Compound  Symmetry  Functional  Number of 5d electrons per tantalum atom in filled states  DOS-weighted average of E − EF over occupied Ta 5d states [eV]  Number of 4s electrons per germanium atom in filled states  DOS-weighted average of E − EF over occupied Ge 4s states [eV]  Number of 4p electrons per germanium atom in filled states  DOS-weighted average of E − EF over occupied Ge 4p states [eV]
Ta₄Ge₂C  Pbam, #55  r2SCAN  4.0  -2.86  1.3  -9.55  2.9  -3.71